Computed values

r²SCAN run on wurtzite AlN (space group P63mc), C on N's site next to Sc on Al's site, charge +3, atom: Sc with 3 N at 2.03 to 2.09 Å and 1 C at 2.38 Å, part of the defect finished: ground-state q_Bader(Sc) = 1.84 e